Computed values

DFT-r2SCAN predicts that MoCr8 (1 0 1) (I4/mmm) (thickness t = 10.8 Å) has an average nearest-neighbour interatomic distance of 2.334 Å, a z_max − z_min of the slab's atomic positions of 9.640 Å and a minimum atomic pair distance r_min of 2.183 Å.
DFT-r2SCAN gives Co3Pt2Ni3 (P-4m2) a density of states within about 0.4 eV of the Fermi energy of 0.809 states/eV per atom, an electron spin polarization in an energy window around EF of -66.85 % and a maximum local spin moment of 2.142 Bohr magnetons.
DFT-HSE06 predicts that MgCdZn4O6 (1 0 0) (C2/m) (thickness t = 19.5 Å) (remark: doubtful: the run may have ended in a false, metastable or unconverged electronic or spin state) has a conduction band minimum below the vacuum level of 3.86 eV.
MACE-MPA-0 (machine-learned potential) predicts that BeHgZn2S4 (R3m) (remark: without LO-TO splitting) has a highest Γ-point phonon frequency of 518 cm-1.
DFT-HSE06 predicts that SrCaTe4 (1 0 0) (P4/nbm) (thickness t = 6.8 Å) has a theoretical bandgap energy of 2.08 eV.
DFT-PBEsol gives Ir5Ni (P4/mmm) a mean atomic volume of 13.5 Å³ per atom.
DFT-r2SCAN gives a neutral vacancy on the C sublattice (VC) (next to 1 Cr, 3 Hf and 2 Ti) in Hf4TiCrC4 (C2/m) (30 atoms/cell) a mean radial shift ⟨Δr⟩ of the defect's first neighbours (negative if inward) of 0.076 Å and a largest atomic shift in the host crystal of 0.185 Å.
rVV10 gives Pt-site vanadium (next to 5 S and 1 Se) in Pt4S3Se3Te2 (P1) (1 in every 8 substituted) a density of states within about 0.4 eV of the Fermi energy of 0.381 states/eV per atom, an electron spin polarization in an energy window around EF of 22.22 %, a net μ_spin per cell of 2.006 Bohr magnetons and a maximum local spin moment of 1.802 Bohr magnetons.